Simulation summary

| crystal | system | theory | remark | result |
|---|---|---|---|---|
| F_O defect in amorphous InGaZnO$_{4}$ | original O-site coordination: Ga, Zn and In at 1.82, 2.01 and 2.11 Å, respectively | HISS | a learned potential made the glass; not checked against measurements; one site in one model | reaction energy ΔE for V_O (charge 0) + ½F$_{2}$ → filled site (charge +1) with E$_{F}$ at the conduction band minimum (negative if favourable) -4.11 eV; reaction energy ΔE for V_O (charge +2) + ½F$_{2}$ → filled site (charge +1) with E$_{F}$ at the conduction band minimum (negative if favourable) -5.07 eV |
| N_O defect in amorphous Ga$_{2}$O$_{3}$ | at the position of a host O atom formerly bound to Ga (1.86 Å), Ga (1.89 Å) and Ga (1.96 Å) | DD-PBE0 | a learned potential made the glass; not checked against measurements, and a related check on crystals missed; one site in one model | reaction energy ΔE for V_O (charge 0) + ½N$_{2}$ → filled site (charge -1) with E$_{F}$ at the conduction band minimum (negative if favourable) -1.91 eV; reaction energy ΔE for V_O (charge +2) + ½N$_{2}$ → filled site (charge -1) with E$_{F}$ at the conduction band minimum (negative if favourable) -4.20 eV |
| Cl on O's site in amorphous In-Ga-Zn oxide (In:Ga:Zn = 1:2:1) | at an O site originally bonded to Ga at 1.84 Å, Ga at 1.87 Å, Zn at 2.33 Å | r²SCAN | a learned potential made the glass; not checked against measurements; one site in one model | reaction energy ΔE for V_O (charge 0) + ½Cl$_{2}$ → filled site (charge +1) with E$_{F}$ at the conduction band minimum (negative if favourable) -2.72 eV; reaction energy ΔE for V_O (charge +2) + ½Cl$_{2}$ → filled site (charge +1) with E$_{F}$ at the conduction band minimum (negative if favourable) -2.45 eV |
| Cl on O's site in amorphous In-Zn oxide (In:Zn = 5:1) | at an O site originally bonded to Zn at 2.04 Å, In at 2.27 Å, In at 2.32 Å, In at 2.43 Å, In at 2.53 Å | HSE | a learned potential made the glass; not checked against measurements; one site in one model | reaction energy ΔE for V_O (charge +2) + ½Cl$_{2}$ → filled site (charge +1) with E$_{F}$ at the conduction band minimum (negative if favourable) -1.38 eV |
| fluorine incorporated in place of oxygen in an amorphous oxide of In, Ga and Zn in the atomic ratio 1:3:6 | O site with d(O–Ga) = 1.87 Å and d(O–Zn) = 1.97, 2.05, 2.05 Å in the defect-free cell | DD-PBE0 | a learned potential made the glass; not checked against measurements; one site in one model; includes a lasting rearrangement of the glass | reaction energy ΔE for V_O (charge 0) + ½F$_{2}$ → filled site (charge +1) with E$_{F}$ at the conduction band minimum (negative if favourable) -4.25 eV; reaction energy ΔE for V_O (charge +2) + ½F$_{2}$ → filled site (charge +1) with E$_{F}$ at the conduction band minimum (negative if favourable) -5.22 eV |
| N on O's site in amorphous In-Zn oxide (In:Zn = 1:2) | at an O site originally bonded to Zn at 1.92 Å, Zn at 1.99 Å, Zn at 2.08 Å, In at 2.10 Å | HSE | a learned potential made the glass; not checked against measurements, and a related check on crystals missed; one site in one model | reaction energy ΔE for V_O (charge 0) + ½N$_{2}$ → filled site (charge -1) with E$_{F}$ at the conduction band minimum (negative if favourable) 1.20 eV; reaction energy ΔE for V_O (charge +2) + ½N$_{2}$ → filled site (charge -1) with E$_{F}$ at the conduction band minimum (negative if favourable) 1.52 eV |
| fluorine incorporated in place of oxygen in an amorphous oxide of In, Ga and Zn in the atomic ratio 4:2:3 | O site, defect-free cell: d(O–Ga) = 1.82 Å, d(O–Zn) = 1.97, 2.02 Å, d(O–In) = 2.26 Å | HISS | a learned potential made the glass; not checked against measurements; one site in one model | reaction energy ΔE for V_O (charge 0) + ½F$_{2}$ → filled site (charge +1) with E$_{F}$ at the conduction band minimum (negative if favourable) -4.69 eV; reaction energy ΔE for V_O (charge +2) + ½F$_{2}$ → filled site (charge +1) with E$_{F}$ at the conduction band minimum (negative if favourable) -4.81 eV |
| fluorine incorporated in place of oxygen in an amorphous oxide of In, Ga and Zn in the atomic ratio 10:1:1 | O site with Zn–O = 1.97 Å, In–O = 2.13, 2.21 Å and Ga–O = 2.15 Å before defect formation | HSE | a learned potential made the glass; not checked against measurements; one site in one model | reaction energy ΔE for V_O (charge +2) + ½F$_{2}$ → filled site (charge +1) with E$_{F}$ at the conduction band minimum (negative if favourable) -4.02 eV |
| F_O in amorphous Ga-Zn oxide (Ga:Zn = 2:1) | at the position of a host O atom formerly bound to Ga (1.85 Å), Ga (1.90 Å) and Ga (1.90 Å) | DD-PBE0 | a learned potential made the glass; not checked against measurements; one site in one model | reaction energy ΔE for V_O (charge 0) + ½F$_{2}$ → filled site (charge +1) with E$_{F}$ at the conduction band minimum (negative if favourable) -2.82 eV; reaction energy ΔE for V_O (charge +2) + ½F$_{2}$ → filled site (charge +1) with E$_{F}$ at the conduction band minimum (negative if favourable) -5.39 eV |
| F_O in amorphous In-Zn oxide (In:Zn = 1:1) | O site with initial bond lengths O–Zn = 1.93, 1.95, 2.18 Å and O–In = 2.05 Å | HISS | a learned potential made the glass; not checked against measurements; one site in one model | reaction energy ΔE for V_O (charge 0) + ½F$_{2}$ → filled site (charge +1) with E$_{F}$ at the conduction band minimum (negative if favourable) -4.24 eV; reaction energy ΔE for V_O (charge +2) + ½F$_{2}$ → filled site (charge +1) with E$_{F}$ at the conduction band minimum (negative if favourable) -4.38 eV |
| F_O in amorphous In-Ga oxide (In:Ga = 3:1) | site: O, original bond lengths: O–Ga 1.89 and 1.98 Å, O–In 2.15 and 2.45 Å | HSE | a learned potential made the glass; not checked against measurements; one site in one model | reaction energy ΔE for V_O (charge 0) + ½F$_{2}$ → filled site (charge +1) with E$_{F}$ at the conduction band minimum (negative if favourable) -5.00 eV; reaction energy ΔE for V_O (charge +2) + ½F$_{2}$ → filled site (charge +1) with E$_{F}$ at the conduction band minimum (negative if favourable) -3.36 eV |
| F on O's site in amorphous In-Ga-Zn oxide (In:Ga:Zn = 2:1:2) | at an O site originally bonded to Zn at 1.98 Å, In at 2.08 Å, In at 2.09 Å | HSE06 (relaxed in HSE06) | a learned potential made the glass; not checked against measurements; one site in one model | reaction energy ΔE for V_O (charge 0) + ½F$_{2}$ → filled site (charge +1) with E$_{F}$ at the conduction band minimum (negative if favourable) -4.42 eV; reaction energy ΔE for V_O (charge +2) + ½F$_{2}$ → filled site (charge +1) with E$_{F}$ at the conduction band minimum (negative if favourable) -4.32 eV |
| F on O's site in amorphous In-Ga-Zn oxide (In:Ga:Zn = 3:1:1) | at an O site originally bonded to Ga at 1.87 Å, In at 2.18 Å, In at 2.25 Å, In at 2.30 Å | DD-PBE0 | a learned potential made the glass; not checked against measurements; one site in one model | reaction energy ΔE for V_O (charge 0) + ½F$_{2}$ → filled site (charge +1) with E$_{F}$ at the conduction band minimum (negative if favourable) -4.09 eV; reaction energy ΔE for V_O (charge +2) + ½F$_{2}$ → filled site (charge +1) with E$_{F}$ at the conduction band minimum (negative if favourable) -4.96 eV |
| Cl_O in amorphous Ga-Zn oxide (Ga:Zn = 1:1) | 3-fold O site, pre-defect distances 1.84/1.86 Å to Ga and 1.94 Å to Zn | HSE | a learned potential made the glass; not checked against measurements; one site in one model | reaction energy ΔE for V_O (charge 0) + ½Cl$_{2}$ → filled site (charge +1) with E$_{F}$ at the conduction band minimum (negative if favourable) -0.85 eV; reaction energy ΔE for V_O (charge +2) + ½Cl$_{2}$ → filled site (charge +1) with E$_{F}$ at the conduction band minimum (negative if favourable) -2.01 eV |
| chlorine incorporated in place of oxygen in an amorphous oxide of In, Ga and Zn in the atomic ratio 1:1:4 | site: O, original bond lengths: O–Zn 1.97 and 1.97 Å, O–In 2.08 and 2.48 Å | DD-PBE0 | a learned potential made the glass; not checked against measurements; one site in one model; includes a lasting rearrangement of the glass | reaction energy ΔE for V_O (charge 0) + ½Cl$_{2}$ → filled site (charge +1) with E$_{F}$ at the conduction band minimum (negative if favourable) -1.43 eV; reaction energy ΔE for V_O (charge +2) + ½Cl$_{2}$ → filled site (charge +1) with E$_{F}$ at the conduction band minimum (negative if favourable) -2.53 eV |
| fluorine incorporated in place of oxygen in an amorphous oxide of In, Ga and Zn in the atomic ratio 2:1:3 | O site with d(O–Ga) = 1.87 Å and d(O–Zn) = 1.97, 2.02, 2.20 Å in the defect-free cell | HSE06 (relaxed in HSE06) | a learned potential made the glass; not checked against measurements; one site in one model | reaction energy ΔE for V_O (charge 0) + ½F$_{2}$ → filled site (charge +1) with E$_{F}$ at the conduction band minimum (negative if favourable) -4.99 eV; reaction energy ΔE for V_O (charge +2) + ½F$_{2}$ → filled site (charge +1) with E$_{F}$ at the conduction band minimum (negative if favourable) -4.19 eV |
| Cl_O in amorphous Ga-Zn oxide (Ga:Zn = 5:1) | site: O, original bond lengths: O–Ga 1.90 and 1.92 Å, O–Zn 2.01 and 2.12 Å | HSE | a learned potential made the glass; not checked against measurements; one site in one model | reaction energy ΔE for V_O (charge 0) + ½Cl$_{2}$ → filled site (charge +1) with E$_{F}$ at the conduction band minimum (negative if favourable) -0.50 eV; reaction energy ΔE for V_O (charge +2) + ½Cl$_{2}$ → filled site (charge +1) with E$_{F}$ at the conduction band minimum (negative if favourable) -2.20 eV |
| N_O in amorphous In-Zn oxide (In:Zn = 2:1) | 4-fold O site, pre-defect In–O distances 2.10/2.18/2.26/2.26 Å | DD-PBE0 | a learned potential made the glass; not checked against measurements, and a related check on crystals missed; one site in one model | reaction energy ΔE for V_O (charge 0) + ½N$_{2}$ → filled site (charge -1) with E$_{F}$ at the conduction band minimum (negative if favourable) 0.95 eV; reaction energy ΔE for V_O (charge +2) + ½N$_{2}$ → filled site (charge -1) with E$_{F}$ at the conduction band minimum (negative if favourable) 1.15 eV |
| F on O's site in amorphous In-Ga-Zn oxide (In:Ga:Zn = 4:1:1) | at an O site originally bonded to In at 2.07 Å, In at 2.10 Å, In at 2.23 Å | HISS | a learned potential made the glass; not checked against measurements; one site in one model | reaction energy ΔE for V_O (charge 0) + ½F$_{2}$ → filled site (charge +1) with E$_{F}$ at the conduction band minimum (negative if favourable) -4.88 eV; reaction energy ΔE for V_O (charge +2) + ½F$_{2}$ → filled site (charge +1) with E$_{F}$ at the conduction band minimum (negative if favourable) -4.96 eV |
| N_O in amorphous In-Ga oxide (In:Ga = 1:1) | O site with initial bond lengths O–Ga = 1.89, 1.92, 2.20 Å and O–In = 2.16 Å | HISS | a learned potential made the glass; not checked against measurements, and a related check on crystals missed; one site in one model | reaction energy ΔE for V_O (charge 0) + ½N$_{2}$ → filled site (charge -1) with E$_{F}$ at the conduction band minimum (negative if favourable) 0.02 eV; reaction energy ΔE for V_O (charge +2) + ½N$_{2}$ → filled site (charge -1) with E$_{F}$ at the conduction band minimum (negative if favourable) -0.39 eV |
| F_O in amorphous In-Ga oxide (In:Ga = 1:2) | at an O site originally bonded to Ga at 1.79 Å, Ga at 1.83 Å | DD-PBE0 | a learned potential made the glass; not checked against measurements; one site in one model | reaction energy ΔE for V_O (charge 0) + ½F$_{2}$ → filled site (charge +1) with E$_{F}$ at the conduction band minimum (negative if favourable) -2.98 eV; reaction energy ΔE for V_O (charge +2) + ½F$_{2}$ → filled site (charge +1) with E$_{F}$ at the conduction band minimum (negative if favourable) -6.30 eV |
| fluorine incorporated in place of oxygen in an amorphous oxide of In, Ga and Zn in the atomic ratio 2:1:1 | 3-fold O site, pre-defect distances 1.83/1.88 Å to Ga and 2.12 Å to In | HSE | a learned potential made the glass; not checked against measurements; one site in one model | reaction energy ΔE for V_O (charge 0) + ½F$_{2}$ → filled site (charge +1) with E$_{F}$ at the conduction band minimum (negative if favourable) -4.26 eV; reaction energy ΔE for V_O (charge +2) + ½F$_{2}$ → filled site (charge +1) with E$_{F}$ at the conduction band minimum (negative if favourable) -3.68 eV |
| F_O in amorphous In-Zn oxide (In:Zn = 1:5) | 4-fold O site, pre-defect Zn–O distances 1.94/1.94/2.03/2.14 Å | HSE06 (relaxed in HSE06) | a learned potential made the glass; not checked against measurements; one site in one model | reaction energy ΔE for V_O (charge 0) + ½F$_{2}$ → filled site (charge +1) with E$_{F}$ at the conduction band minimum (negative if favourable) -4.75 eV; reaction energy ΔE for V_O (charge +2) + ½F$_{2}$ → filled site (charge +1) with E$_{F}$ at the conduction band minimum (negative if favourable) -4.07 eV |
| F on O's site in amorphous In-Ga-Zn oxide (In:Ga:Zn = 3:2:1) | at an O site originally bonded to Ga at 1.84 Å, In at 2.08 Å, In at 2.11 Å | DD-PBE0 | a learned potential made the glass; not checked against measurements; one site in one model | reaction energy ΔE for V_O (charge 0) + ½F$_{2}$ → filled site (charge +1) with E$_{F}$ at the conduction band minimum (negative if favourable) -4.26 eV; reaction energy ΔE for V_O (charge +2) + ½F$_{2}$ → filled site (charge +1) with E$_{F}$ at the conduction band minimum (negative if favourable) -4.34 eV |
| F_O in amorphous In-Ga oxide (In:Ga = 2:1) | oxygen site, original nearest neighbors: Ga 1.84 Å, In 2.11 Å, In 2.20 Å | HSE06 (relaxed in HSE06) | a learned potential made the glass; not checked against measurements; one site in one model | reaction energy ΔE for V_O (charge 0) + ½F$_{2}$ → filled site (charge +1) with E$_{F}$ at the conduction band minimum (negative if favourable) -4.80 eV; reaction energy ΔE for V_O (charge +2) + ½F$_{2}$ → filled site (charge +1) with E$_{F}$ at the conduction band minimum (negative if favourable) -3.39 eV |
| fluorine incorporated in place of oxygen in an amorphous oxide of In, Ga and Zn in the atomic ratio 5:1:3 | oxygen site, original nearest neighbors: Ga 1.85 Å, Zn 1.94 Å, Zn 1.95 Å | HSE | a learned potential made the glass; not checked against measurements; one site in one model | reaction energy ΔE for V_O (charge 0) + ½F$_{2}$ → filled site (charge +1) with E$_{F}$ at the conduction band minimum (negative if favourable) -4.52 eV; reaction energy ΔE for V_O (charge +2) + ½F$_{2}$ → filled site (charge +1) with E$_{F}$ at the conduction band minimum (negative if favourable) -4.27 eV |
| fluorine incorporated in place of oxygen in an amorphous oxide of In, Ga and Zn in the atomic ratio 2:3:1 | O site, original bond lengths Ga–O 1.86 Å, Zn–O 2.05 Å, In–O 2.10 and 2.30 Å | HISS | a learned potential made the glass; not checked against measurements; one site in one model | reaction energy ΔE for V_O (charge 0) + ½F$_{2}$ → filled site (charge +1) with E$_{F}$ at the conduction band minimum (negative if favourable) -4.14 eV; reaction energy ΔE for V_O (charge +2) + ½F$_{2}$ → filled site (charge +1) with E$_{F}$ at the conduction band minimum (negative if favourable) -4.06 eV |
| N_O defect in amorphous In$_{2}$O$_{3}$ | 4-fold O site, pre-defect In–O distances 2.17/2.18/2.29/2.37 Å | r²SCAN | a learned potential made the glass; not checked against measurements, and a related check on crystals missed; one site in one model; in a larger cell the conduction band may take its electrons | reaction energy ΔE for V_O (charge +2) + ½N$_{2}$ → filled site (charge -1) with E$_{F}$ at the conduction band minimum (negative if favourable) 3.79 eV |
| nitrogen incorporated in place of oxygen in an amorphous oxide of In, Ga and Zn in the atomic ratio 5:1:6 | oxygen site, original nearest neighbors: Ga 1.84 Å, In 2.06 Å, In 2.16 Å | HSE06 (relaxed in HSE06) | a learned potential made the glass; not checked against measurements, and a related check on crystals missed; one site in one model | reaction energy ΔE for V_O (charge 0) + ½N$_{2}$ → filled site (charge -1) with E$_{F}$ at the conduction band minimum (negative if favourable) 1.31 eV; reaction energy ΔE for V_O (charge +2) + ½N$_{2}$ → filled site (charge -1) with E$_{F}$ at the conduction band minimum (negative if favourable) 0.53 eV |
| fluorine incorporated in place of oxygen in an amorphous oxide of In, Ga and Zn in the atomic ratio 1:1:2 | 3-fold O site, pre-defect distances 1.92/1.95 Å to Zn and 2.11 Å to In | HSE06 (relaxed in HSE06) | a learned potential made the glass; not checked against measurements; one site in one model | reaction energy ΔE for V_O (charge 0) + ½F$_{2}$ → filled site (charge +1) with E$_{F}$ at the conduction band minimum (negative if favourable) -4.06 eV; reaction energy ΔE for V_O (charge +2) + ½F$_{2}$ → filled site (charge +1) with E$_{F}$ at the conduction band minimum (negative if favourable) -4.40 eV |
| N on O's site in amorphous In-Zn oxide (In:Zn = 1:3) | at an O site originally bonded to Zn at 1.93 Å, Zn at 2.02 Å, Zn at 2.03 Å, In at 2.11 Å | r²SCAN | a learned potential made the glass; not checked against measurements, and a related check on crystals missed; one site in one model | reaction energy ΔE for V_O (charge 0) + ½N$_{2}$ → filled site (charge -1) with E$_{F}$ at the conduction band minimum (negative if favourable) 0.41 eV; reaction energy ΔE for V_O (charge +2) + ½N$_{2}$ → filled site (charge -1) with E$_{F}$ at the conduction band minimum (negative if favourable) 0.65 eV |
| fluorine incorporated in place of oxygen in an amorphous oxide of In, Ga and Zn in the atomic ratio 1:4:1 | on a fourfold-coordinated O site with Ga (1.85, 1.90, 2.13 Å) and Zn (2.20 Å) neighbors in the pristine host | DD-PBE0 | a learned potential made the glass; not checked against measurements; one site in one model | reaction energy ΔE for V_O (charge 0) + ½F$_{2}$ → filled site (charge +1) with E$_{F}$ at the conduction band minimum (negative if favourable) -3.90 eV; reaction energy ΔE for V_O (charge +2) + ½F$_{2}$ → filled site (charge +1) with E$_{F}$ at the conduction band minimum (negative if favourable) -5.01 eV |